Computed values

Q: What does DD-PBE0 on HSE06 geometries give for magnesium at the hafnium position next to tungsten at the hafnium position in monoclinic hafnia (charge -1, spin 1/2, about C1 symmetry, nucleus: W with 7 O at 1.86 to 2.22 Å, part of the defect and with the most spin) (remark: transition-metal guests' couplings missed their lab check; the orbital term is left out, and may be large; the isotropic part lacks core polarization)?
A: The anisotropic ¹⁸³W hyperfine coupling constant b (A∥ = a + 2b) is -33.1 MHz.